ordered Ge0.25Si0.75 (space group C2/m), external pressure of 2 GPa by GFN1-xTB (tight binding) → V/N 22 Å³/atom